Crystal, System, Theory, Remark, Result
Si-N cleavage reaction in silicon nitride wet etching by aqueous HF2⁻ (model cluster Si(NHSiH3)2(OH)-NHSiH3), "3 added explicit waters, c(etchant) = 1 mol/L, along the associative path", ωB97M-V/SMD//B3LYP-D4, this method missed its lab check; the change with temperature is unreliable; ωB97M-V's Si-N barriers are far below those from measured etch rates, "effective activation Gibbs energy at 80 °C (maximum rise above the lowest preceding minimum, reactants included) 65.3 kJ/mol; log10(k_Eyring/s⁻¹) per bond at 80 °C with 1 mol/L etchant 3.2"
"breaking of the Ga-N bond in a cluster model of GaN, Ga(OH)2(H2O)-NH2, on reaction with HBr in the aqueous phase", "3 more waters included explicitly, 1 mol dm⁻³ etchant with its components already associated, metal first takes up the new ligand", ωB97M-V/SMD//B3LYP-D4, "this method missed its lab check; the change with temperature is unreliable; the metal has fewer neighbors than in many solids, so may react far more easily than its film; the metal may hold too few waters; ωB97M-V's barriers on metals are below measured ones", "effective activation Gibbs energy at 80 °C (maximum rise above the lowest preceding minimum, reactants included) 39.9 kJ/mol; log₁₀(k_TST/s⁻¹) per bond (80 °C, [preassociated etchant] = 1 M) 7.0"
aqueous cleavage of the Si-Si bond of Si(OSiH3)2(SiH3)-SiH3 (a cluster model of silicon under its native oxide) by HF, "3 added explicit waters, c(etchant) = 1 mol/L, along the associative path", ωB97M-V/SMD//B3LYP-D4, this method missed its lab check; the change with temperature is unreliable, "effective activation Gibbs energy at 80 °C (maximum rise above the lowest preceding minimum, reactants included) 86.6 kJ/mol; log10(k_Eyring/s⁻¹) per bond at 80 °C with 1 mol/L etchant 0.1"
H3O⁺-mediated hydrolysis of the Si–C bond of the SiC or SiCO model cluster Si(OH)3-CH2SiH3 in water, "1 further explicit water, etchant at 1 mol/L, dissociative path", ωB97M-V/SMD//B3LYP-D4, "this method missed its lab check; the change with temperature is unreliable; with so few waters the separated reactants lie too high, so the etchant seems too reactive", "effective activation Gibbs energy at 80 °C (maximum rise above the lowest preceding minimum, reactants included) 160.9 kJ/mol; log10(k_Eyring/s⁻¹) per bond at 80 °C with 1 mol/L etchant -10.9; effective activation Gibbs energy at 160 °C (maximum rise above the lowest preceding minimum, reactants included) 173.6 kJ/mol; log10(k_Eyring/s⁻¹) per bond at 160 °C with 1 mol/L etchant -8.0"
"breaking of the Si-Ge bond in a cluster model of SiGe, Si(GeH3)2(OH)-GeH3, on reaction with HF in the aqueous phase", "3 added explicit waters, c(etchant) = 1 mol/L, along the associative path", ωB97M-V/SMD//B3LYP-D4, this method missed its lab check; the change with temperature is unreliable; ωB97M-V's barriers for Ge and SiGe are far above those from measured etch rates, "effective activation Gibbs energy at 80 °C (maximum rise above the lowest preceding minimum, reactants included) 82.0 kJ/mol; log10(k_Eyring/s⁻¹) per bond at 80 °C with 1 mol/L etchant 0.7"
Si–N bond rupture upon H2SO4 attack on the silicon nitride model compound Si(NHSiH3)2F-NHSiH3 in aqueous media, "3 additional explicit water molecules, 1 M preassociated etchant, associative pathway", ωB97M-V/SMD//B3LYP-D4, "this method missed its lab check; the change with temperature is unreliable; another path, with a much lower barrier, may be taken instead; ωB97M-V's Si-N barriers are far below those from measured etch rates", "effective activation Gibbs energy at 80 °C (maximum rise above the lowest preceding minimum, reactants included) 31.9 kJ/mol; log₁₀(k_TST/s⁻¹) per bond (80 °C, [preassociated etchant] = 1 M) 8.2; effective activation Gibbs energy at 160 °C (maximum rise above the lowest preceding minimum, reactants included) 47.1 kJ/mol; log₁₀(k_TST/s⁻¹) per bond (160 °C, [preassociated etchant] = 1 M) 7.3"
aqueous cleavage of the Si-O bond of SiF2-O in the ring SiF2O(SiH2O)4 (a cluster model of SiO2) by HF with H3O⁺, "3 additional explicit water molecules, 1 M preassociated etchant, associative pathway", ωB97M-V/SMD//B3LYP-D4, this method missed its lab check; the change with temperature is unreliable, "effective activation Gibbs energy at 80 °C (maximum rise above the lowest preceding minimum, reactants included) 65.3 kJ/mol; log₁₀(k_TST/s⁻¹) per bond (80 °C, [preassociated etchant] = 1 M) 3.2"
HF-aided aqueous reaction of water with the SiO2 model cluster Si(OH)2F-OSi(OH)3 that breaks the Si–O bond, "3 added explicit waters, c(etchant) = 1 mol/L, along the associative path", ωB97M-V/SMD//B3LYP-D4, this method missed its lab check; the change with temperature is unreliable, "effective activation Gibbs energy at 80 °C (maximum rise above the lowest preceding minimum, reactants included) 91.0 kJ/mol; log10(k_Eyring/s⁻¹) per bond at 80 °C with 1 mol/L etchant -0.6"
"breaking of the Si-Sn bond in a cluster model of SiGeSn, SiF3-SnH3, on reaction with HF in the aqueous phase", "3 added explicit waters, c(etchant) = 1 mol/L, along the associative path", ωB97M-V/SMD//B3LYP-D4, this method missed its lab check; the change with temperature is unreliable, "effective activation Gibbs energy at 80 °C (maximum rise above the lowest preceding minimum, reactants included) 69.7 kJ/mol; log10(k_Eyring/s⁻¹) per bond at 80 °C with 1 mol/L etchant 2.6"
the aqueous cleavage of the Si-O bond of Si(OH)3-OSi(OH)3 (a cluster model of SiO2) by H2F3⁻, "3 further explicit waters, etchant at 1 mol/L, associative path", ωB97M-V/SMD//B3LYP-D4, this method missed its lab check; the change with temperature is unreliable, "effective activation Gibbs energy at 80 °C (maximum rise above the lowest preceding minimum, reactants included) 45.2 kJ/mol; log10(k_Eyring/s⁻¹) per bond at 80 °C with 1 mol/L etchant 6.2"
Si-N cleavage reaction in silicon nitride wet etching by aqueous NH2O⁻ (model cluster Si(OH)3-NH2), "3 added explicit waters, c(etchant) = 1 mol/L, along the associative path", ωB97M-V/SMD//B3LYP-D4, this method missed its lab check; the change with temperature is unreliable; ωB97M-V's Si-N barriers are far below those from measured etch rates, "effective activation Gibbs energy at 80 °C (maximum rise above the lowest preceding minimum, reactants included) 46.6 kJ/mol; log10(k_Eyring/s⁻¹) per bond at 80 °C with 1 mol/L etchant 6.0"
aqueous-phase hydrolytic Si–F bond scission facilitated by H3PO4 in the Si(SiH3)3–F cluster representing a halogen-etched Si surface, "direct mechanism with no adduct intermediate, 3 additional explicit waters, etchant concentration 1 mol/L", ωB97M-V/SMD//B3LYP-D4, this method missed its lab check; the change with temperature is unreliable, "effective activation Gibbs energy at 80 °C (maximum rise above the lowest preceding minimum, reactants included) 85.2 kJ/mol; log10(k_Eyring/s⁻¹) per bond at 80 °C with 1 mol/L etchant 0.3; effective activation Gibbs energy at 160 °C (maximum rise above the lowest preceding minimum, reactants included) 102.3 kJ/mol; log10(k_Eyring/s⁻¹) per bond at 160 °C with 1 mol/L etchant 0.6"
aqueous cleavage of the Si-H bond of Si(BH3⁻)(SiH3)(OH)-H (a cluster model of silicon with boron) by HF2⁻, "direct mechanism with no adduct intermediate, 3 additional explicit waters, etchant concentration 1 mol/L", ωB97M-V/SMD//B3LYP-D4, this method missed its lab check; the change with temperature is unreliable; continuum solvation is poor at so high a charge, "effective activation Gibbs energy at 80 °C (maximum rise above the lowest preceding minimum, reactants included) 104.5 kJ/mol; log10(k_Eyring/s⁻¹) per bond at 80 °C with 1 mol/L etchant -2.6"
"aqueous cleavage of the Si-O bond of SiF-O at a corner of the cage Si4O6, whose other corners bear H (a cluster model of SiO2) by acid hydrolysis with H3O⁺", "3 added explicit waters, c(etchant) = 1 mol/L, along the associative path", ωB97M-V/SMD//B3LYP-D4, "this method missed its lab check; the change with temperature is unreliable; probably too high, as the hydronium must stay beside the bond", "effective activation Gibbs energy at 80 °C (maximum rise above the lowest preceding minimum, reactants included) 75.0 kJ/mol; log10(k_Eyring/s⁻¹) per bond at 80 °C with 1 mol/L etchant 1.8; effective activation Gibbs energy at 160 °C (maximum rise above the lowest preceding minimum, reactants included) 91.2 kJ/mol; log10(k_Eyring/s⁻¹) per bond at 160 °C with 1 mol/L etchant 2.0"
Si-Cl cleavage by H2O(l) in SiCl2(OH)-Cl, "3 additional explicit water molecules, pure water, associative mechanism", ωB97M-V/SMD//B3LYP-D4, this method missed its lab check; the change with temperature is unreliable, "effective activation Gibbs energy at 80 °C (maximum rise above the lowest preceding minimum, reactants included) 42.1 kJ/mol; log10(k_Eyring/s⁻¹) per bond at 80 °C in pure water 6.6; effective activation Gibbs energy at 160 °C (maximum rise above the lowest preceding minimum, reactants included) 54.2 kJ/mol; log10(k_Eyring/s⁻¹) per bond at 160 °C in pure water 6.4"
aqueous oxidation of the Si-Si bond of SiH(OSiH3)2-SiH3 (a cluster model of silicon's native oxide) by peracetic acid, "stepwise oxidation mechanism, 3 additional explicit waters, etchant concentration 1 mol/L", ωB97M-V/SMD//B3LYP-D4, this method missed its lab check; the change with temperature is unreliable, "effective activation Gibbs energy at 80 °C (maximum rise above the lowest preceding minimum, reactants included) 93.0 kJ/mol; log10(k_Eyring/s⁻¹) per bond at 80 °C with 1 mol/L etchant -0.9"
aqueous-phase peracetic acid oxidation of the Si-Ge bond in a SiF3-GeH3 cluster representing SiGe, "stepwise oxidation mechanism, 3 additional explicit waters, etchant concentration 1 mol/L", ωB97M-V/SMD//B3LYP-D4, this method missed its lab check; the change with temperature is unreliable; ωB97M-V's barriers for Ge and SiGe are far above those from measured etch rates, "effective activation Gibbs energy at 80 °C (maximum rise above the lowest preceding minimum, reactants included) 59.7 kJ/mol; log10(k_Eyring/s⁻¹) per bond at 80 °C with 1 mol/L etchant 4.0"
Si-O cleavage by aqueous HF/HCl in a Si(OH)2F-OSiH3 cluster representing SiO2, "3 additional explicit water molecules, 1 M preassociated etchant, associative pathway", ωB97M-V/SMD//B3LYP-D4, this method missed its lab check; the change with temperature is unreliable, "effective activation Gibbs energy at 80 °C (maximum rise above the lowest preceding minimum, reactants included) 55.5 kJ/mol; log₁₀(k_TST/s⁻¹) per bond (80 °C, [preassociated etchant] = 1 M) 4.7"
hydrolytic Si–N scission mediated by aqueous H2SO4 in a Si(NHSiH3)2(OH)-NHSiH3 cluster representing silicon nitride, "3 additional explicit water molecules, 1 M preassociated etchant, associative pathway", ωB97M-V/SMD//B3LYP-D4, this method missed its lab check; the change with temperature is unreliable; ωB97M-V's Si-N barriers are far below those from measured etch rates, "effective activation Gibbs energy at 80 °C (maximum rise above the lowest preceding minimum, reactants included) 43.7 kJ/mol; log₁₀(k_TST/s⁻¹) per bond (80 °C, [preassociated etchant] = 1 M) 6.4; effective activation Gibbs energy at 160 °C (maximum rise above the lowest preceding minimum, reactants included) 61.7 kJ/mol; log₁₀(k_TST/s⁻¹) per bond (160 °C, [preassociated etchant] = 1 M) 5.5"
the aqueous cleavage of the Si-N bond of Si(NH2)2F-NHSiH3 (a cluster model of silicon nitride) by NH2OH (by its O), "3 further explicit waters, etchant at 1 mol/L, associative path", ωB97M-V/SMD//B3LYP-D4, "this method missed its lab check; the change with temperature is unreliable; probably overstates the barrier, as another protonated group would leave first; ωB97M-V's Si-N barriers are far below those from measured etch rates", "effective activation Gibbs energy at 80 °C (maximum rise above the lowest preceding minimum, reactants included) 61.6 kJ/mol; log10(k_Eyring/s⁻¹) per bond at 80 °C with 1 mol/L etchant 3.8"
"aqueous acid etch step on an oxidized Nb nitride surface (cluster NbO(OH)2-NHNbO(OH)2, Nb-N bond hydrolyzed with H3O⁺)", "3 additional explicit water molecules, 1 M etchant, hydrolysis", ωB97M-V/SMD//B3LYP-D4, "this method missed its lab check; the change with temperature is unreliable; rough, as its top isn't a saddle; the metal has fewer neighbors than in many solids, so may react far more easily than its film; the metal may hold too few waters; ωB97M-V's barriers on metals are below measured ones; forms with a further bridge, which can be much lower, were left out", "effective activation Gibbs energy at 80 °C (maximum rise above the lowest preceding minimum, reactants included) 30.6 kJ/mol; log10(k_Eyring/s⁻¹) per bond at 80 °C with 1 mol/L etchant 8.3; effective activation Gibbs energy at 160 °C (maximum rise above the lowest preceding minimum, reactants included) 29.0 kJ/mol; log10(k_Eyring/s⁻¹) per bond at 160 °C with 1 mol/L etchant 9.5"
aqueous cleavage of the Ge-N bond of Ge(OH)3-NHGeH3 (a cluster model of germanium oxynitride) by HCl, "3 additional explicit water molecules, 1 M preassociated etchant, associative pathway", ωB97M-V/SMD//B3LYP-D4, this method missed its lab check; the change with temperature is unreliable, "effective activation Gibbs energy at 80 °C (maximum rise above the lowest preceding minimum, reactants included) 39.2 kJ/mol; log₁₀(k_TST/s⁻¹) per bond (80 °C, [preassociated etchant] = 1 M) 7.1"
aqueous cleavage of the Si-Si bond of SiH3-SiH3 (a cluster model of silicon) by acid hydrolysis with H3O⁺, "direct mechanism with no adduct intermediate, 3 additional explicit waters, etchant concentration 1 mol/L", ωB97M-V/SMD//B3LYP-D4, "this method missed its lab check; the change with temperature is unreliable; probably too high, as the hydronium must stay beside the bond", "effective activation Gibbs energy at 80 °C (maximum rise above the lowest preceding minimum, reactants included) 182.3 kJ/mol; log10(k_Eyring/s⁻¹) per bond at 80 °C with 1 mol/L etchant -14.1; effective activation Gibbs energy at 160 °C (maximum rise above the lowest preceding minimum, reactants included) 196.3 kJ/mol; log10(k_Eyring/s⁻¹) per bond at 160 °C with 1 mol/L etchant -10.7"
aqueous-phase Si–N bond rupture by HF at a corner SiH-NH linkage (silicon nitride modelled as a Si4(NH)6 cage with H on its other corners), "3 added explicit waters, c(etchant) = 1 mol/L, along the associative path", ωB97M-V/SMD//B3LYP-D4, this method missed its lab check; the change with temperature is unreliable; ωB97M-V's Si-N barriers are far below those from measured etch rates, "effective activation Gibbs energy at 80 °C (maximum rise above the lowest preceding minimum, reactants included) 28.0 kJ/mol; log10(k_Eyring/s⁻¹) per bond at 80 °C with 1 mol/L etchant 8.7"